Calculated properties

CuTe, isolated sheet, +1.5% in-plane biaxial strain; DFT (PBEsol); mean nearest-neighbour (NN) spacing: 2.585 angstrom; geometric thickness (center to center of the outermost atoms): 3.757 angstrom; shortest Cu nearest-neighbour distance: 2.585 angstrom; distance from Cu to its farthest first-shell neighbor: 2.675 angstrom
SnSSe, isolated sheet, fixed MoSSe cell; DFT (PBEsol); mean nearest-neighbour (NN) spacing: 2.622 angstrom; geometric thickness (center to center of the outermost atoms): 3.853 angstrom; mean Sn-site bond distance (CN = 6): 2.675 angstrom
HfWN2 [P-6m2], +2.4% biaxial strain in the (0001) plane, other dimensions held; DFT (PBE); mean nearest-neighbour (NN) spacing: 2.227 angstrom; shortest W nearest-neighbour distance: 2.184 angstrom; distance from W to its farthest first-shell neighbor: 2.184 angstrom
Pt$_{5}$Te$_{4}$ [P2$_{1}$/c], fixed Pt$_{5}$Se$_{4}$ cell; DFT (r2SCAN); mean nearest-neighbour (NN) spacing: 2.480 angstrom; mean Te-site bond distance (CN = 4): 2.515 angstrom
Li$_{3}$Bi [Fm$\bar{3}$m], fixed Li$_{3}$Zn cell; DFT (PBEsol); mean nearest-neighbour (NN) spacing: 2.741 angstrom; mean Bi-site bond distance (CN = 8): 2.741 angstrom
KTiOTe [Pmm2], on the lattice of KTiOSe; DFT (PBE); mean nearest-neighbour (NN) spacing: 2.262 angstrom; mean Te-site bond distance (CN = 2): 2.640 angstrom
NbRu [P4/mmm], +1.2% shear strain between [110] and [001]; DFT (PBE); mean nearest-neighbour (NN) spacing: 2.736 angstrom; shortest Ru nearest-neighbour distance: 2.736 angstrom; distance from Ru to its farthest first-shell neighbor: 3.413 angstrom
Si3GeSSe7, sheet; DFT (PBEsol); mean nearest-neighbour (NN) spacing: 2.436 angstrom; geometric thickness (center to center of the outermost atoms): 2.996 angstrom; a: 3.454 angstrom; b-axis lattice constant: 12.05 angstrom; mean Si-site bond distance (CN = 6): 2.449 angstrom
TiCo$_{2}$Be [Fm$\bar{3}$m], (110) biaxial strain, ε$_{∥}$ = +2.25%, ε$_{⊥}$ = 0; DFT (PBEsol); mean nearest-neighbour (NN) spacing: 2.404 angstrom; shortest Co nearest-neighbour distance: 2.403 angstrom; distance from Co to its farthest first-shell neighbor: 2.445 angstrom
Hf$_{4}$GaAlC$_{2}$ [P$\bar{6}$m2], fixed Ti$_{4}$GaAlC$_{2}$ cell; DFT (PBEsol); mean nearest-neighbour (NN) spacing: 2.303 angstrom; mean Hf-site bond distance (CN = 3): 2.155 angstrom
SnPtTe$_{4}$, isolated sheet; DFT (r2SCAN); mean nearest-neighbour (NN) spacing: 2.745 angstrom; geometric thickness (center to center of the outermost atoms): 3.290 angstrom; a: 4.050 angstrom; b-axis lattice constant: 7.017 angstrom; mean Te-site bond distance (CN = 3): 2.818 angstrom
hexagonal Ag2O [P-3m1], on the lattice of Ag2F; DFT (LDA); mean nearest-neighbour (NN) spacing: 2.327 angstrom; mean O-site bond distance (CN = 6): 2.327 angstrom